Si$_5$C$_4$Sn (#160), at 1.5 GPa | rev-vdW-DF2 | V/N 13.2 Å3/atom